First-principles data

compound; symmetry; system; method; theoretical band-gap energy [eV]
Ga2AlP2As; I-4m2; at 3 GPa; HSE06; 2.07